Ag2InSbSe4 (space group Aem2, orthorhombic) / HSE / orientationally averaged effective hole mass (harmonic average) 1.402 mₑ
CoNiCu (space group P4/nmm), (100) surface, 4.9 Å film / HSE / net spin moment 0.96 μB/atom
(110)-oriented Ta5Mo4 surface (space group I4/mmm, tetragonal), 13.6 Å thick film / LDA / WF 4.51 eV
(010)-oriented Cs2OsO2F4 surface (space group C2/m, monoclinic), 12.6 Å thick film / vdW-DF-cx / calculated direct band gap 0.794 eV